First-principles data

Within DFT (r2SCAN), FO$_{4}$TeY (C2/m) is found to have a computed SOC-corrected minimum direct gap of 3.62 eV. Within r2SCAN+rVV10, AgBi$_{2}$K$_{5}$ (R-3m) is found to have a computed SOC-corrected minimum direct gap of 0.51 eV. Within r2SCAN+rVV10, Br$_{7}$Cs$_{3}$Sn$_{2}$ (I4/mmm) is found to have a computed SOC-corrected minimum direct gap of 0.81 eV. Within r2SCAN+rVV10, FO$_{2}$SeTl (P2$_{1}$/m) is found to have a computed SOC-corrected minimum direct gap of 3.06 eV. Bi$_{2}$La$_{2}$O$_{12}$Ti$_{3}$ (I4/mmm) was studied in DFT (r2SCAN), where its computed SOC-corrected minimum direct gap equals 2.70 eV. SrPb2US6 (R3) was studied in r2SCAN+rVV10, where its computed SOC-corrected minimum direct gap equals 0.87 eV. Within r2SCAN+rVV10, cesium rubidium potassium iodide (Cs₂RbKI₄) (P2/m, #10) is found to have a computed SOC-corrected minimum direct gap of 4.11 eV. Within DFT (r2SCAN), AgBiMo$_{2}$O$_{8}$ (I-4m2) is found to have a computed SOC-corrected minimum direct gap of 1.94 eV. Rb₃KAu₆S₅ (P31m, trigonal) was studied in r2SCAN+rVV10, where its computed SOC-corrected minimum direct gap equals 2.24 eV. Within r2SCAN+rVV10, AsISe (P2$_{1}$/c) is found to have a computed SOC-corrected minimum direct gap of 1.59 eV. Within r2SCAN+rVV10, S$_{6}$Sr$_{2}$Tl$_{2}$U (C2/m) is found to have a computed SOC-corrected minimum direct gap of 1.06 eV. Within DFT (r2SCAN), AgBi$_{3}$Li$_{2}$Se$_{6}$ (C2/m) is found to have a computed SOC-corrected minimum direct gap of 0.76 eV.